Calculated properties

1. Cd4Se3Te [R3m], (11-20) facet, 8.7 Å film: HSE calculated band gap 2.1 eV
2. GaSe2 [P-1], 2D form, 1 layer: HISS E_vac − E_CBM 3.6 eV
3. SnCdEu [P6_3mc], (10-10) facet, 8.5 Å film: HISS magnetic moment 2.5 μB per atom
4. Ni6PtCu3Co4 [P1]: GGA-PBEsol mean bond length at the Cu site for 12-fold coordination 2.490 Å
5. Sn6Fe6Hf [P6/mmm], (10-11) facet, 4.1 Å film: mBEEF (remark: not the ground state) magnetic moment 1.3 μB per atom
6. AlAg5, film, in (10-10) orientation,, about 9 Å thick ({11-20} on the underlying hexagonal axes), with Au for the outermost Ag: vdW-DF3-opt1 density of electronic states g(E) within roughly 0.2 eV on either side of the Fermi level 0.341 states/eV per atom
7. CmCl3 [P63/m]: HSE maximum spin magnetic moment on a single atom 6.782 μ_B
8. Mg3Y3Pt2Cu [P31m], neutral Mg-on-Y antisite, 27-atom cell, from the pure elements: GGA-PBEsol formation enthalpy 0.9 eV
9. InTe [R-3m]: HSEsol me* 0.10 m_0 [experiment: InTe (tetragonal, I4/mcm): electron mass = 0.09 m_e]
10. Sn2Au4Sb [P2_1/m], silver replacing gold (Ag(Au)) (7-fold site), 1 in 16: r²SCAN density of electronic states g(E) within roughly 0.4 eV on either side of the Fermi level 0.400 states/eV per atom
11. NaICl2 [P6_3/mmc], selenium replacing iodine (Se(I)), 1 in 8: vdW-DF2 M_tot per cell 1.003 μ_B, maximum spin magnetic moment on a single atom 0.467 μ_B
12. ZnTe [R-3m], 2D form, 2 layers: r2SCAN+D3(BJ) E_vac − E_CBM 3.9 eV [experiment: ZnTe (F-43m): electron affinity = 3.5 eV (300 K)]
13. Zr6AuAg [I4/mmm]: GGA-PBEsol mean atomic volume 21 Å³ per atom
14. Na2MnSnBr6 [R3], neutral Br-on-Sn antisite, 40-atom cell: GGA-PBEsol M_tot per cell 17 μ_B, maximum spin magnetic moment on a single atom 4.333 μ_B
15. ZnBeTe2 [Cm]: GGA-PBEsol bulk elastic modulus 55 GPa
16. RhLaP [I4_1md], (110) facet, 4.3 Å film: MS-PBEl work function φ 2.8 eV